DFT results

r2SCAN predicts that CoMg2Sn (space group P63/mmc, No. 194) ((0001) in-plane biaxial strain of -0.5%) has a strain perpendicular to the (0001) plane of 0.320 %. MACE-MPA-0 (machine-learned potential) gives MgSe6Zn5 (space group P3m1, No. 156) a formation energy from the elements of -0.81 eV/atom.